First-principles data

gaseous CF3CF2CH3 (name: 1,1,1,2,2-pentafluoropropane) was studied in binary-encounter-Bethe (BEB) theory on G0W0 levels//ωB97X-D3(BJ) (remark: this method missed its lab check), where its peak total electron-impact ionisation cross-section equals 11.4 Å². Within binary-encounter-Bethe (BEB) theory on Hartree-Fock orbitals with an ωB97M-V threshold, gaseous Sn(OMe)3 (name: trimethoxotin) (remark: this method missed its lab check) is found to have a peak total electron-impact ionisation cross-section of 16.1 Å². gaseous NbCl5(C2H4) (name: pentachloro(ethylene)niobium) was studied in binary-encounter-Bethe (BEB) theory on Hartree-Fock orbitals with an ωB97M-V threshold (remark: not checked against measurements), where its peak total electron-impact ionisation cross-section equals 23.3 Å² and its energy of the electron-impact ionisation cross-section maximum equals 74 eV. Within binary-encounter-Bethe (BEB) theory on G0W0 levels//ωB97X-D3(BJ), gaseous Nb(NtBu)Br2 (name: dibromo(tert-butylimido)niobium) (remark: not checked against measurements) is found to have a peak total electron-impact ionisation cross-section of 27.2 Å² and an energy of the electron-impact ionisation cross-section maximum of 68 eV. gaseous Mg(SH)2 (name: bis(sulfanyl)magnesium) was studied in binary-encounter-Bethe (BEB) theory on Hartree-Fock orbitals with an ωB97M-V threshold (remark: this method missed its lab check), where its peak total electron-impact ionisation cross-section equals 11.3 Å². Within binary-encounter-Bethe (BEB) theory on Hartree-Fock orbitals with an ωB97M-V threshold, gaseous GeH2(OH2) (name: aquadihydridogermanium) (remark: this method missed its lab check) is found to have a peak total electron-impact ionisation cross-section of 7.28 Å². gaseous SiI(NMe2) (name: (dimethylamido)iodosilicon) was studied in binary-encounter-Bethe (BEB) theory on G0W0 levels//ωB97X-D3(BJ) (remark: this method missed its lab check), where its peak total electron-impact ionisation cross-section equals 17.6 Å². gaseous [GaF3]2 (name: gallium trifluoride dimer) was studied in binary-encounter-Bethe (BEB) theory on G0W0 levels//ωB97X-D3(BJ) (remark: this method missed its lab check), where its peak total electron-impact ionisation cross-section equals 11.8 Å². gaseous Hf(NH2)2 (name: diamidohafnium) was studied in binary-encounter-Bethe (BEB) theory on G0W0 levels//ωB97X-D3(BJ) (remark: not checked against measurements; the spin-orbit correction may lower a closed shell slightly too much), where its peak total electron-impact ionisation cross-section equals 12.1 Å² and its energy of the electron-impact ionisation cross-section maximum equals 61 eV. gaseous VF3 (name: vanadium trifluoride) was studied in binary-encounter-Bethe (BEB) theory on G0W0 levels//ωB97X-D3(BJ) (remark: not checked against measurements), where its peak total electron-impact ionisation cross-section equals 7.00 Å² and its energy of the electron-impact ionisation cross-section maximum equals 115 eV. Within binary-encounter-Bethe (BEB) theory on G0W0 levels//ωB97X-D3(BJ), gaseous GaH(NMe3) (name: hydrido(trimethylamine)gallium) (remark: this method missed its lab check) is found to have a peak total electron-impact ionisation cross-section of 15.9 Å². Within binary-encounter-Bethe (BEB) theory on G0W0 levels//ωB97X-D3(BJ), gaseous Mg(NH2)(NHtBu) (name: amido(tert-butylamido)magnesium) (remark: this method missed its lab check) is found to have a peak total electron-impact ionisation cross-section of 20.6 Å². gaseous BCl(PH3) (name: chloro(phosphine)boron) was studied in binary-encounter-Bethe (BEB) theory on G0W0 levels//ωB97X-D3(BJ) (remark: this method missed its lab check; a ground state's spin is unsure), where its peak total electron-impact ionisation cross-section equals 10.7 Å². gaseous CoClBr2 (name: dibromochlorocobalt) was studied in binary-encounter-Bethe (BEB) theory on G0W0 levels//ωB97X-D3(BJ) (remark: not checked against measurements), where its peak total electron-impact ionisation cross-section equals 14.3 Å² and its energy of the electron-impact ionisation cross-section maximum equals 72 eV. gaseous Pd(allyl)H (name: (allyl)hydridopalladium) was studied in binary-encounter-Bethe (BEB) theory on G0W0 levels//ωB97X-D3(BJ) (remark: not checked against measurements), where its peak total electron-impact ionisation cross-section equals 15.5 Å² and its energy of the electron-impact ionisation cross-section maximum equals 74 eV. Within binary-encounter-Bethe (BEB) theory on G0W0 levels//ωB97X-D3(BJ), gaseous Rh(Me-amd)2 (name: bis(N,N'-dimethylacetamidinato)rhodium) (remark: not checked against measurements) is found to have a peak total electron-impact ionisation cross-section of 41.6 Å² and an energy of the electron-impact ionisation cross-section maximum of 72 eV. gaseous CH2FO (name: fluoromethoxy radical) was studied in binary-encounter-Bethe (BEB) theory on G0W0 levels//ωB97X-D3(BJ) (remark: this method missed its lab check), where its peak total electron-impact ionisation cross-section equals 5.14 Å². Within binary-encounter-Bethe (BEB) theory on Hartree-Fock orbitals with an ωB97M-V threshold, gaseous AlF3(PMe3) (name: trifluoro(trimethylphosphine)aluminium) (remark: this method missed its lab check) is found to have a peak total electron-impact ionisation cross-section of 15.4 Å². gaseous SnMe (name: methyltin) was studied in binary-encounter-Bethe (BEB) theory on G0W0 levels//ωB97X-D3(BJ) (remark: this method missed its lab check), where its peak total electron-impact ionisation cross-section equals 8.72 Å². gaseous YH(NMe2)2 (name: bis(dimethylamido)hydridoyttrium) was studied in binary-encounter-Bethe (BEB) theory on G0W0 levels//ωB97X-D3(BJ) (remark: not checked against measurements), where its peak total electron-impact ionisation cross-section equals 23.5 Å² and its energy of the electron-impact ionisation cross-section maximum equals 70 eV. gaseous HfCl3(OSiH3) (name: trichloro(siloxo)hafnium) was studied in binary-encounter-Bethe (BEB) theory on G0W0 levels//ωB97X-D3(BJ) (remark: not checked against measurements), where its peak total electron-impact ionisation cross-section equals 19.5 Å² and its energy of the electron-impact ionisation cross-section maximum equals 71 eV. Within binary-encounter-Bethe (BEB) theory on Hartree-Fock orbitals with an ωB97M-V threshold, gaseous AlMe(NH2)2 (name: diamido(methyl)aluminium) (remark: this method missed its lab check) is found to have a peak total electron-impact ionisation cross-section of 11.1 Å². gaseous AsCl3 (name: arsenic trichloride) was studied in binary-encounter-Bethe (BEB) theory on G0W0 levels//ωB97X-D3(BJ) (remark: this method missed its lab check), where its peak total electron-impact ionisation cross-section equals 13.8 Å². gaseous GeH2(AsH3) (name: (arsine)dihydridogermanium) was studied in binary-encounter-Bethe (BEB) theory on Hartree-Fock orbitals with an ωB97M-V threshold (remark: this method missed its lab check), where its peak total electron-impact ionisation cross-section equals 10.2 Å².